Calculated properties

Pt(001)/P4mm-PbTiO3(001)/Pt(001) junction in short circuit, 13 cation planes thick, ending in TiO2, fcc Pt strained to fit the film, abrupt single-domain model
functional: LDA on r2SCAN+rVV10 geometries
remark: the same calculation in r2SCAN+rVV10 missed its lab check; a band edge is near the Fermi level in r2SCAN+rVV10, so carriers may spill into the film; includes any change in the interface's bonding
Δφ_Bn on switching P from pointing toward the electrode to pointing away from it: 0.52 eV

Ru(0001) slab with a CHC adsorbate layer, cell cross-section 1.02 nm^2
functional: rev-vdW-DF2
remark: at best metastable in rev-vdW-DF2; a forced packing, past saturation
E_f per adsorbate at 10.8 nm⁻² (average, referenced to CH4(g) and H2(g)): 3.44 eV